{"formula": "monoclinic YSc3In2P5N", "sg": "C2/m, monoclinic", "xc": "MACE-MPA-0 (machine-learned potential)", "remark": "doubtful: the cell and its end members may not have kept one structure", "mixing energy relative to YSc3In2N6 and YSc3In2P6 in the C2/m structure [meV/atom]": 103.9}
{"formula": "monoclinic YSc3In2P3N3", "sg": "C2/m, monoclinic", "xc": "MACE-MPA-0 (machine-learned potential)", "remark": "doubtful: the cell and its end members may not have kept one structure", "mixing energy relative to YSc3In2N6 and YSc3In2P6 in the C2/m structure [meV/atom]": 196.2}